Simulation summary

binary-encounter-Bethe (BEB) theory on G0W0 levels//ωB97X-D3(BJ) predicts that gaseous SiCl2(OH) (name: dichloro(hydroxo)silicon) (remark: not checked against measurements) has a σ_ion (total, electron impact, 70 eV) of 11.4 Å², a σ_ion (total, electron impact, 100 eV) of 11.1 Å², a σ_ion (total, electron impact, 200 eV) of 8.69 Å², a σ_ion (total, electron impact, 500 eV) of 5.04 Å² and a σ_ion (total, electron impact, 1000 eV) of 3.04 Å².
optB88-vdW//rev-vdW-DF2 predicts that the reaction Co(CO)4* → Co(CO)3* + CO* on Co/Si-terminated CoSi(100) precovered with 2.6 N(CH3)2 per nm² (supercell area of 1.17 nm²) (remark: the same calculation in rev-vdW-DF2 missed its lab check on clean surfaces' barriers; the barrier may be too high, as the path starts above the reactants' lowest state; the saddle is mainly another motion than the bond's breaking) has a saddle-point energy with respect to the gaseous reactant of -2.29 eV.
ωB97X-D3(BJ) gives gas-phase ligand exchange between ScCl3 and GeH4 to form ScHCl2 and GeH3Cl a distance between the Sc and Cl atoms of the reacting bond in the first reactant of 2.27 Å, a Mayer bond order in reactant 1 of the Sc–Cl bond involved in the reaction of 1.09, a Hirshfeld charge of Sc in the first reactant of 0.70 e, a length of the reacting Ge–H bond in the second reactant of 1.53 Å, a Ge–H Mayer bond order in the second reactant (reacting bond) of 0.96 and a Hirshfeld charge of the germanium atom in the second reactant of 0.24 e.
PBEsol on HSE06 geometries predicts that a complex of C incorporated on the O sublattice and W incorporated on the Hf sublattice in m-hafnium(IV) oxide (charge -1, spin 1/2, on the O site with 4 Hf at a mean 2.20 Å, about C1 symmetry, nucleus: W with 1 C at 1.85 Å and 6 O at 2.00 to 2.71 Å, part of the defect and with the most spin) (remark: transition-metal guests' couplings missed their lab check; the orbital term is left out, and may be large; the isotropic part lacks core polarization) has an axial part b of the tungsten-183 hyperfine interaction (A∥ = a_iso + 2b) of -31.9 MHz.
PBEsol gives the band of the rock of CH3 bonded to C (mixed with the twist of CH2 bonded to C and Ir; twist of CH2 bonded to C and Zn; the highest in wavenumber of 3 such; 2 modes per cell) at the reacting site after the step ZnEt2 → ZnEt* + Et* on clean (111) surface of iridium (1.0 nm² surface cell) (remark: such values missed their lab check in r2SCAN+rVV10; the product may have lower forms) an ω_harm (intensity-weighted mean) of 1178 cm^-1.
r2SCAN predicts that Be migration by the vacancy mechanism in MoC in P-6m2 (on Mo's site, paired with a vacancy of Mo) (remark: not checked against measurements) has an Eb(solute–vacancy), with Eb > 0 for attraction of 0.56 eV.
PBEsol on rescaled r2SCAN geometries gives an interstitial S atom in tetragonal titanium trialuminide (TiAl3) in I4/mmm, no. 139 (lowest-energy site, S coordinated by 2 Ti and 4 Al, S from H2S with H2 as by-product) (remark: not checked against measurements) an E_sol (no ZPE) of 1.80 eV and an energy of solution corrected for zero-point vibrations using r2SCAN frequencies of 1.74 eV.
PBEsol predicts that LiF in Fm-3m (in tension along [111], other stresses relaxed) has a true stress at 15% elongation of 19.5 GPa.
ωB97M-V//ωB97X-D3(BJ) gives the gas-phase formation of Ti(CH3O)4 and HBr from Ti(CH3O)3Br and CH3OH by protonolysis (remark: this method missed its lab check on transition metals' reaction enthalpies) an enthalpy change from reactants to products at 298 K of 33.6 kJ mol⁻¹, a ΔG_rxn (100 °C, 1 bar) of 37.9 kJ mol⁻¹, a ΔG_rxn (200 °C, 1 bar) of 39.6 kJ mol⁻¹, a ΔG_rxn (300 °C, 1 bar) of 41.3 kJ mol⁻¹ and a ΔG_rxn (400 °C, 1 bar) of 43.0 kJ mol⁻¹.
PBEsol ΔSCF on r2SCAN+rVV10 geometries predicts that a C atom (bonded to H, O and 2 C; one of 4 alike) of intact adsorbed Hf(OiPr)4 on amorphous Al2O3 with 7.2 OH per nm² (coverage 0.45 per nm²) (remark: not checked against measurements; one small patch, and a learned potential made the glass; the surface is metastable, as it has a lower form) has a core-level C 1s binding-energy shift (relative to C bonded to H, O and 2 C in gaseous Hf(OiPr)4) of -0.84 eV.
r2SCAN ΔSCF on r2SCAN+rVV10 geometries gives an N atom (in C4H10N; bonded to 2 C, and to Si of the surface) of reacted Ta(NtBu)(NEt2)3 (split into C12H29N3Ta (on Si) and C4H10N (on Si)) on bare Si(100), with buckled dimers (p(2×2)) (coverage 0.42 per nm²) (remark: not checked against measurements; other products may be lower) a core-level nitrogen 1s binding-energy shift relative to N bonded to 2 C and Ta in gaseous Ta(NtBu)(NEt2)3 of -0.10 eV, an initial-state part of the N 1s shift (relative to N bonded to 2 C and Ta in gaseous Ta(NtBu)(NEt2)3) of 1.10 eV and a final-state (screening) part of the N 1s shift (relative to N bonded to 2 C and Ta in gaseous Ta(NtBu)(NEt2)3) of -1.20 eV.
LDA on r2SCAN+rVV10 geometries gives a short-circuited W(110)/ZrO2(001)/W(110) capacitor with a polar Pca2_1 film (8 cation planes thick, bcc W strained to fit the film, abrupt single-domain model, polarization counted from cubic fluorite, with 1/2 O added for each outermost cation at its top interface, polarized toward the top interface) (remark: not checked against measurements) a through-thickness electric field in the film (positive along P, negative against it) of -1.4 MV/cm.
r2SCAN gives the recoil ejection of Cl from the surface of Si0.5Ge0.5(100)-(2×1), with one H on each dimer atom, then modified (added HCl: 2.4 per nm²) (kick along the outward normal to the Cl atom, which has 1 Cl-Si bond to the surface and is outermost, 1.22 nm² cell at 0 K) (remark: on a coarse k-mesh that may miss the band edges) a calculated band gap Eg of the slab prior to recoil of 1.84 eV.
r2SCAN gives a complex of Fe incorporated on the Ga sublattice and Li incorporated on the Ga sublattice in wurtzite gallium mononitride (charge -2, Cs symmetry, local vibrational mode: the highest of 9, mostly of atoms other than the defect's Li) (remark: may lie within the host's longitudinal optical band) a harmonic vibrational wavenumber of 758 cm^-1.
PBEsol predicts that o-ZrO2 (Pca2₁, polar) with 3.12% of O sites vacant and uncompensated ((001) film, 0% biaxial strain, Zr32O62 supercell, uniform switching with O crossing the cation planes via Pbcm) (remark: not checked against measurements) has an activation barrier for ferroelectric switching of 114.3 meV per formula unit, a reaction energy of polarization switching, E_final − E_initial, without dopant rearrangement of 2.4 meV per formula unit and a ½ΔP on switching, c-axis component of 64.0 μC cm⁻².
r2SCAN+rVV10 on rescaled rev-vdW-DF2 geometries gives Rh substituting for one Cu atom at a depth of 1.2 Å in Cu(110) (remark: the same calculation in rev-vdW-DF2 missed its lab check on pure metals) an E_sub (Rh replacing Cu, solid Rh and Cu as references) of 0.01 eV and a segregation energy relative to the equivalent site 3.7 Å below the surface (negative if this site is favored) of 0.07 eV.
rev-vdW-DF2 predicts that an adsorbed Fe monomer on ML 1T-ZrS2 (remark: the same calculation in r2SCAN+rVV10 missed its lab check on metal adatoms) has an E_ads (vs. isolated atom, negative = bound) of -4.227 eV.
rev-vdW-DF2 gives SiH3N(CH3)2 on Si-terminated NiSi2(111) with a preadsorbed PF3 density of 1.7 × 10¹⁴ cm⁻² (supercell area of 1.15 nm²) (remark: this method missed its lab check on clean surfaces; an adsorbed state may be short-lived) an adsorption energy E_ads (negative = bound) of -1.34 eV and a shift in adsorption energy vs. the clean surface (positive if weaker) of -0.41 eV.
HSE06 gives interstitial H near the interface of ZrO2/SiO2 on Si(001) (0.7 Å into the amorphous SiO2 from interface 2, the first interface of SiO2 with ZrO2, bonded to 1 O at charge +1, bonded to 1 Zr at charge -1) (remark: one site in one model; the H stays a proton, with its electrons on the stack's own atoms) a net spin moment, q = 0 of 1 Bohr magnetons, a d(H–O), shortest bond of the H atom, q = 0 of 0.994 Å, an intrinsic atomic orbital (IAO) partial charge of H in charge state 0 of 0.34 e and a highest Hirshfeld atomic spin density, on Si, q = 0 of 0.48 Bohr magnetons.
PBEsol predicts that O diffusion in bulk hcp Ti (remark: the same calculation in r2SCAN missed its lab check) has an overall diffusion activation energy (migration plus any defect formation) of 2.20 eV.
r2SCAN predicts that Y incorporated on the Ti sublattice in anatase titanium(IV) oxide has a Bader charge on Y for defect charge state q = +2 of 2.25 e and a Bader charge on Y for defect charge state q = +1 of 2.26 e.
DD-r2SCAN + one-dimensional multiphonon theory with HSE06 coupling gives an Al monovacancy in cubic aluminium arsenide (total magnetic moment 1 μB for q = -2 and 0 μB for q = -3) (remark: such values missed their lab check badly, and real capture can be far faster) a direct multiphonon-emission cross section for conduction-band electron capture at room temperature, q = -2 of 1.6e-21 cm².
RPBE//rev-vdW-DF2 predicts that the reaction N2H4* → NH2NH* + H* on Ru(0001) precovered with 2.9 TMM per nm² (1.02 nm² cell, tmm: trimethylenemethane) (remark: the reactant is unbound in this method, so this means little) has a forward barrier Ea,fwd, referenced to the adsorbed reactant of 0.80 eV.
HSE06 on r2SCAN geometries gives an In atom (bonded to 5 O and 1 H; to 5 O without the defect; 2.09 Å from the defect) at interstitial H (charge -1; as H on metal; nearest metals In at 1.8 Å, In at 2.1 Å, Zn at 3.0 Å, In at 3.1 Å and In at 3.4 Å) in a-In–Ga–Zn–O with cation ratio In:Ga:Zn = 4:1:1 (remark: such values missed their lab check, which had only other elements; a learned potential made the glass; usually not the lowest form at this charge) a quadrupole coupling constant C_Q of ¹¹⁵In of -372 MHz.